- Ge5 Pb2 Si3 (space group Cm, monoclinic): DFT (PBE) average distance from Pb to its 4 nearest neighbors 2.737 Å
- Ge1 Pb1 Si1 Sn1 (space group Pmm2, orthorhombic): DFT (LDA) average distance from Pb to its 4 nearest neighbors 2.766 Å
- Pb2Si4C5Ge (space group Pm): DFT (PBE) average distance from Pb to its 4 nearest neighbors 2.351 Å